compound & space group & system & functional & result \\
\hline
Ag$_{3}$Hg$_{2}$In$_{3}$Te$_{8}$ & P$\bar{4}$ & temperature: 300, grain: 20, mass of: Hg, mass: 112.4 & Boltzmann equation in r2SCAN+rVV10, with Hg's mass set to 112.4 & orientation-averaged phonon thermal conductivity at room temperature from the Boltzmann transport equation using r²SCAN and a modified mass for one element 0.90 W/mK; lattice thermal conductivity along the most conductive direction at room temperature (BTE, r2SCAN, atomic mass of one element changed) 0.91 W/mK; κ$_{lat}$ along the lowest-conductivity axis (T = 300 K, BTE, r²SCAN, mass of one atomic species changed) 0.87 W/mK; ratio of κ$_{ph}$ along the most conductive direction to that along the least conductive at room temperature with one element assigned a different mass (Boltzmann transport, r²SCAN meta-GGA) 1.04; r2SCAN BTE isotope-pure κ$_{ph}$ at room temperature, averaged over directions, with one element assigned a different mass 0.90 W/mK; mean phonon Γ/ω at room temperature (r2SCAN BTE, atomic mass of one species altered) 6.02 % \\
Zr$_{2}$BeAs & P2$_{1}$/m & - & DFT-r2SCAN & magnetization M 0.00 μB per atom \\